{"compound": "K3Cl2Br", "space_group": "P-6m2", "system": "P-6m2 order with 19% unlike pairs", "method": "MACE-MPA-0+D3(BJ) (machine-learned potential)", "energy per atom referenced to the P-6m2-ordered phase with 38% unlike pairs [meV atom⁻¹]": 0.525}